Calculated properties

formula	symmetry	system	theory	remark	result
amorphous mixed oxide of indium, gallium and zinc in the atomic proportions 3:1:2	-	O atom (of those within 4 Å) whose 1s level changes most at an O vacancy (charge 0)	r2SCAN with a full core hole	such values missed their lab check; a learned potential made the glass; some sites may ionize in a larger cell; some sites include a lasting rearrangement of the glass	average defect-induced shift in the oxygen K-edge absorption onset over 24 sites, each referenced to the same atom without the defect -0.32 eV; shift in the O K-edge onset energy relative to the same atom in the defect-free structure, lowest value among 24 sites -1.41 eV; defect-induced shift of the O K-edge XAS onset for the same atom (highest of 24 sites) 0.32 eV; standard deviation (1σ) of the O K-edge absorption onset shift over 24 sites 0.37 eV; O K-edge onset shift relative to the same atom without the defect, averaged over the 5 sites bonded to 3 In and 1 Zn -0.19 eV; mean change in the O K-edge absorption threshold of each atom on introducing the defect, over the 5 O atoms bonded to 1 In, 1 Ga and 2 Zn -0.43 eV
3C-SiC	F-43m	Zn on Si's site, 3C polytype, charge +1, spin 3/2, about Td symmetry, nucleus: Si with 4 C at 1.88 to 1.89 Å, 4.64 Å from the atom with the most spin, mean of 12 alike	r2SCAN on HSE06 geometries	-	atomic spin population (Voronoi partitioning) 0.004 electrons
zircon (ZrSiO4)	-	N_O–F_O complex, charge 0, atom: N with 1 Si at 1.62 Å and 2 Zr at 2.08 to 2.14 Å, part of the defect	r2SCAN ΔSCF	such values missed their lab check	N 1s core-level shift with respect to N_O in the -1 charge state 0.67 eV; initial-state term of ΔE_B(N 1s) (reference: N on the O site, defect charge -1) 0.58 eV; final-state relaxation contribution to the N 1s BE shift (reference: N on the O sublattice at charge -1) 0.09 eV
cubic AuAl2 intermetallic	#225	freestanding 0.64 nm (110) film, 3-monolayer film, J ∥ [001], 300 K	RPBE on rescaled r2SCAN geometries	not checked against measurements	width-normalised Sharvin conductance G_Sh/W 6.34 G₀/nm; conductance per unit cross-section in the ballistic limit 0.760 ×10¹⁵ S/m²; ballistic conductance per area normalized to the bulk value 1.05; σ/σ_bulk in the constant relaxation time approximation with τ = τ_bulk 0.797
homogeneous gas-phase protolytic reaction between SiBr2F2 and HF producing SiBrF3 and HBr	-	-	PW6B95-D3(BJ)//ωB97X-D3(BJ)	the same calculation in ωB97M-V missed its lab check on activation energies	ΔH‡(298 K) relative to separated reactants on the singlet surface 100.8 kJ/mol
supported cluster of 2 tantalum atoms on bare β-Si3N4(0001)	-	not reacted with the substrate	rev-vdW-DF2	the same calculation in r2SCAN+rVV10 missed its lab check; an atom lies within the surface; the surface is metastable, as it has a lower form; the flat form isn't level	energy of the heaped or upright form relative to the flat-lying form 0.19 eV
hydroxylated monoclinic HfO2(-111) surface (2.3 terminal OH/nm², 2.3 bridging OH/nm²)	-	surface Hf atom (bonded to 6 O, and to O of the adsorbate; 1.8 Å below the adsorbate-free surface's top heavy atom; one of 2 alike) beside the adsorbed product of the step O-Hf(OtBu)3* + H2O → O-Hf(OH)(OtBu)2* + tBuOH (earlier: Hf(OtBu)4 binds at O-H and loses OtBu as tBuOH), adsorbed at an areal density of 0.76/nm²	r2SCAN ΔSCF on r2SCAN+rVV10 geometries	its lab check passed, but had no case like this; the product may have lower forms; less sure for a transition metal in a compound	Hf 4f7/2 binding energy shift relative to the substrate peak 0.17 eV; initial-state contribution to the substrate-referenced hafnium 4f7/2 binding-energy shift 0.09 eV; Hf 4f7/2 core-level shift from the substrate line (final-state part only) 0.08 eV
2H-WSe2	-	Vac_Se–O_Se complex, 2H polytype, at the measured lattice, charge -1, Cs but nearly C3v symmetry, local vibrational mode: the highest of 3	GGA-PBEsol	-	harmonic frequency ω 554 cm-1
substitutional Y on the W site in amorphous W2C	-	site average	r2SCAN meta-GGA	not checked against measurements; a learned potential made the glass; some hops end in hardly any well; sites were chosen for an easy hop of the host's atom	migration barrier into a neighboring W vacancy 0.29 eV; vacancy-assisted diffusion activation energy measured from the W self-diffusion value (difference of migration barriers, less the binding to the vacancy) -1.42 eV
a-In-Ga-O (cation ratio In:Ga = 1:1)	-	O atom (bonded to 3 In and 1 Ga; 2.65 Å from the defect) at an O vacancy (charge 0; the missing O was bonded to 3 In and 1 Ga; nearest metals In at 1.7 Å, Ga at 1.8 Å, In at 2.2 Å, In at 2.6 Å and Ga at 3.0 Å)	LAK on r2SCAN geometries	such values missed their lab check; a learned potential made the glass	¹⁷O C_Q 2.17 MHz
amorphous Ga-Zn oxide (Ga:Zn = 1:5)	-	O atom (of a hydroxyl; neighbours Zn at 1.97 Å (which has 4 O), Zn at 2.06 Å (3 O), Zn at 2.36 Å (5 O); H at 0.984 Å; 0.98 Å from the defect) at interstitial H (charge -1; as a hydroxyl; nearest metals Zn at 2.5 Å, Zn at 2.6 Å, Zn at 2.7 Å, Zn at 2.8 Å and Zn at 2.9 Å)	r2SCAN meta-GGA	not checked against measurements; a learned potential made the glass; metals trap two of the electrons, and in HSE06 such forms are almost never as stable as charge +1; includes a lasting rearrangement of the glass; without the cell's charged background, about 0.2 eV higher per unit of positive charge; with the core hole its sign may differ	initial-state contribution to the O 1s binding energy shift from the average over O atoms in the defect-free film 0.35 eV; initial-state contribution to the O 1s binding energy shift, referenced to the same atom with no defect present 0.90 eV
SiHCl3/Si-terminated Mo3Si(110) with an C precoverage of 8.9 nm⁻²	-	surface cell area 1.35 nm²	optB88-vdW//rev-vdW-DF2	the same calculation in rev-vdW-DF2 missed its lab check on clean surfaces; the surface itself rearranges; may include a further rebuilding of the surface	ΔE_ads (negative for stable adsorption) -0.59 eV
interstitial H near the a-Y2O3/a-SiO2 interface	-	amorphous SiO2 layer, 2.0 Å away from interface 1, bonded to 1 oxygen when the charge is +1 and to 1 silicon when it is -1	HSE06 hybrid DFT	one site in one model; includes a wider rearrangement of the stack; the H stays a proton, with its electrons on the stack's own atoms; not converged with the cell's size; this method missed its lab check	effective U for charge state 0 -3.40 eV
hydroxylated bixbyite In2O3(111) substrate with 3.4 × 10¹⁴ bridging OH groups/cm²	-	Ti atom (in C9H21O3Ti; bonded to 3 O, and to O of the surface) of the adsorbed product of the step O-H* + Ti(OiPr)4 → O-Ti(OiPr)3* + iPrOH, adsorbed at an areal density of 0.56/nm²	HSE06 ΔSCF on r2SCAN+rVV10 geometries	its lab check passed, but had no case like this; its calibration, in a metal, may not carry over; the product may have lower forms; less sure for a transition metal in a compound	binding energy E_b of the titanium 2p3/2 level with respect to the vacuum level of the surface without adsorbates (calibrated to one measured line) 461.60 eV
H_i defect in amorphous In-Sn-Zn oxide, cation ratio In:Sn:Zn = 4:1:1	-	average of all samples	r2SCAN + transition-state theory	a learned potential made the glass; the activation energy is too high, to judge by measurements on In-Ga-Zn oxides	diffusion activation energy of the defect (charge state +1, 100–400 °C) 1.14 eV
short-circuited TaN(111)/Hf0.5Zr0.5O2(001)/TaN(111) capacitor with a polar Pca2_1 film and Ta-terminated electrodes	-	8 cation planes thick, ordered alloy, rock-salt TaN strained to fit the film, abrupt single-domain model, polarization counted from cubic fluorite, with 1/2 O added and 1/2 H added for each outermost cation at its top interface, polarized away from the top interface	LDA on r2SCAN+rVV10 geometries	not checked against measurements; an electrode reconstructed; a band edge may be pinned at the Fermi level	electric field across the film thickness (negative when opposing the polarisation) 7.5 MV/cm
cubic niobium carbide NbC	#225	K diffusing by the vacancy mechanism, occupying the Nb lattice site, associated with a missing Nb atom	PBEsol on r2SCAN geometries	the same calculation in r2SCAN missed its lab check; the ideal crystal is unstable in this method; may not be converged with the cell's size; an upper bound	E_a for diffusion at constant c_v 3.39 eV
N3≡Ga• + SH near the polar-face SiO2/GaN interface	-	at a depth of 0.7 Å in GaN, measured from interface 1 between its Ga face (0001) and SiO2	HSE06 hybrid DFT	one site in one model; the site was built around H, so may be tight; a lower structure may be missing; the passivant also bonds to other atoms; a nearby site is lower; a lower state of another sort isn't counted; its depth differs with its charge; not checked against measurements	binding energy of SH (positive for bound) referenced to the free SH radical, E_F at the valence-band maximum of GaN 2.15 eV
hydroxylated α-Al2O3(0001), with 15.3 bridging OH per nm²	-	reaction O-H* + (O)2Ta(NtBu)(NEt2)* → (O)3Ta(NtBu)* + HNEt2 (later ligand exchange; following O-H* + Ta(NtBu)(NEt2)3 → O-Ta(NtBu)(NEt2)2* + HNEt2 and then O-H* + O-Ta(NtBu)(NEt2)2* → (O)2Ta(NtBu)(NEt2)* + HNEt2; the grafted Ta is bonded to two O and one OH of the surface), 1.37 nm² cell	r2SCAN+rVV10	charges from the smooth valence density	transition-state Bader charge of the reacting oxygen atom -1.49 e; transition-state Bader charge of the reacting hydrogen atom 0.57 e; transition-state Bader charge of the reacting tantalum atom 2.67 e; transition-state Bader charge of the reacting nitrogen atom -1.26 e
amorphous C96H54 (a-C:H, [H] = 36 at.%)	-	reaction C-C + HBr → C-Br + H-C of one molecule with one C-C bond, chosen typical bond 1.57 Å, attacked C 1×H + 3×C, leaving C 4×C at 98°, 104°, 121° to the bond	r2SCAN+rVV10	the glass is a bond-switching model; the highest of 2 saddles; rough, as the saddle's unstable mode wasn't resolved; the product is barely a minimum	ΔE_ZPE at the TS (vs. free gas + empty glass) 0.16 eV
clean monoclinic ZrO2(-111) surface	-	N atom (bonded to 2 H and N, and to Zr of the surface) of intact adsorbed N2H4, adsorbed at an areal density of 0.75/nm²	r2SCAN on r2SCAN+rVV10 geometries	-	N Bader charge (ground state) -0.85 e; Bader charge of N with the core hole (hole charge included) -0.97 e; adsorbate Bader electron gain in the core-hole state (overstates charge transfer) 0.21
Si2Cl6* → SiCl2SiCl3* + Cl* on I-precovered, Si-terminated NbSi2(10-12) (5.2 I/nm²)	-	surface cell area 1.53 nm²	r2SCAN+rVV10//rev-vdW-DF2	the same calculation in rev-vdW-DF2 missed its lab check on clean surfaces' barriers; DFT didn't follow the whole path; it binds differently on the clean surface	transition-state energy relative to that on the clean surface, both referenced to the gas phase 0.87 eV
cubic magnesium oxide MgO	#225	point defect Zr_Mg, charge +1, spin 1/2, about D4h symmetry, nucleus: Zr with 6 O at 2.10 to 2.18 Å, part of the defect and with the most spin	r2SCAN on HSE06 geometries	hardly checked against measurements for such a metal; much of the isotropic part may be the PAW potential's error; the isotropic part is numerically unsure by about 3 MHz; the orbital term is left out, and may be large; the isotropic part lacks core polarization; in a test radical the isotropic part was over 25% off the all-electron value	isotropic hyperfine parameter a for zirconium-91 139 MHz
Si-doped polar orthorhombic Hf0.75Zr0.25O2 (Pca2₁) with Si on 3.12% of cation sites	-	stress-free, Hf23Zr8SiO64 SQS supercell, one configuration	r2SCAN+rVV10	-	mean net Bader charge of Si 3.29 e; mean net Bader charge of Hf 2.73 e; mean net Bader charge of Zr 2.69 e; mean net Bader charge of O -1.37 e